| formula | space group | functional | remark | result |
|---|---|---|---|---|
| vanadium(III) fluoride (VF$_3$) | R$\bar{3}$c | rev-vdW-DF2 | open d shells are described poorly without a U | shortest F-F distance 2.727 Å; shortest F-V distance 1.937 Å |
| IrF3 | R-3c | rev-vdW-DF2 | - | shortest F-F distance 2.813 Å; shortest F-Ir distance 2.023 Å |